Computed values

r²SCAN predicts that Pd2Ga3 (P63/mmc) has an electronic DOS in a window of about ±0.2 eV centered on the Fermi energy of 0.354 states/eV per atom.
OFR2 predicts that TaNbCo6 (Pmm2) has an electronic DOS in a window of about ±0.2 eV centered on the Fermi energy of 0.929 states/eV per atom, a spin polarisation in the vicinity of the Fermi level of -40.05 % and a largest local magnetic moment (spin contribution) of 1.210 μ_B.